Computed values

RPBE on r²SCAN geometries run on HfN in Fm-3m, dissolved Ag, rich limits set by the pure elements or spontaneous vacancies, ignoring other compounds (remark: the same calculation in r2SCAN missed its lab check) finished: Q (V_Hf mechanism, equilibrium, Hf-rich, from the most stable site) = 4.11 eV, Hf-rich equilibrium activation enthalpy of diffusion via V_N, with its most stable site as the zero of energy = 4.45 eV, N-rich equilibrium activation enthalpy of diffusion via V_Hf, with its most stable site as the zero of energy = 3.35 eV, Q (V_N mechanism, equilibrium, N-rich, from the most stable site) = 6.75 eV